Calculated properties

crystal, symmetry, system, method, result
NpH3, P-3m1, +3.6% biaxial strain in the (0001) plane, GAM, largest on-site spin moment 3.804 Bohr magnetons
HfVS3Te, No. 156, -, r²SCAN+rVV10, crystal density 5.550 g/cc; average nearest-neighbor distance ⟨d_NN⟩ 2.511 Å; unit cell dimension a 3.570 Å; length of lattice vector c 12.29 Å; average V-site bond length (3 nearest neighbors) 2.352 Å